Simulation summary

With DFT-r2SCAN, we obtain for HgPb3Te4 [P4/mmm] (pressure: 8 GPa) a calculated electronic band gap of 0.0 eV.